DFT results

BMgPbPd6 in P4/nmm, no. 129 / a learned potential, quasi-harmonic to first order, on a structure that the potential relaxed and DFT didn't / axial thermal expansivity (1/c)(dc/dT) at 300 K from an ML potential 11.7 ×10⁻⁶ K⁻¹
Be2C2NbSc in P-6m2, no. 187 / r²SCAN / ρ_calc 5.16 g/cc / cohesive energy E_c 6.07 eV atom⁻¹ / density of states at the Fermi level 0.115 per eV per atom
Cs3F6Tl in Fm-3m, no. 225 / r2SCAN, of the electrons alone, at long wavelengths / refractive index (RI) 1.506 / double refraction 0.000
Cr2TcAlSi5 in I4mm / r²SCAN / volume 12.2 Å^3/atom